crystal  system  functional  remark  result
A-La<sub>2</sub>O<sub>3</sub>  lanthanum-site silicon next to a vacancy on the oxygen sublattice, charge 0, spin 1/2, on the O site with 4 La at a mean 2.39 Å, about Cs symmetry, nucleus: La with 7 O at 2.36 to 2.77 Å, 3.99 Å from the atom with the most spin, mean of 2 alike  PBEsol on HSE06 geometries  hardly checked against measurements for such a metal; this charge is never the stable one; the orbital term is left out, and may be large; the isotropic part lacks core polarization  isotropic HFCC for lanthanum-139 7.92 MHz; axial component T of the ¹³⁹La A-tensor (A∥ = a<sub>iso</sub> + 2T) 0.24 MHz
bare Ge(100) p(2×2) surface with tilted dimers  C atom (in C6H18N3Sn; bonded to 3 H and N; one of 6 alike) of the adsorbed product of the step Sn(NMe2)4 → Sn(NMe2)3* + NMe2*, surface concentration Γ = 0.78 nm⁻²  r²SCAN ΔSCF on r²SCAN+rVV10 geometries  not checked against measurements; the product may have lower forms  C 1s CLS w.r.t. C coordinated to 3 H and 1 N in a free Sn(NMe2)4 molecule -0.14 eV; initial-state component of the C 1s chemical shift with respect to C with one N and 3 H neighbours in tetrakis(dimethylamido)tin(IV) vapour 1.63 eV; final-state component of the C 1s XPS shift relative to C with 3 H and N neighbors in gaseous tetrakis(dimethylamido)tin -1.77 eV